formula & symmetry & system & method & volume [A^3/atom] \\
\hline
tetragonal GeSi$_5$N$_8$ & I-4 & (100) biaxial strain, ε = +2.25% & GFN1-xTB (tight binding) & 10.9 \\